DFT results

According to HSE06, a vacancy of Si next to interstitial F in diamond cubic Si [Fd-3m] (charge -1, spin 1, about C3v symmetry, nucleus: Si with 4 Si at 2.36 to 2.37 Å, 2.36 Å from the atom with the most spin, mean of 6 alike) has an integrated spin magnetization in the atom's Voronoi volume of 0.038 electrons, a s-projected spin magnetization within the atom's PAW sphere of 0.001 electrons, a local p-channel spin population (PAW-sphere projection) of 0.007 electrons and a d-orbital spin population in the atom's PAW sphere of 0.003 electrons.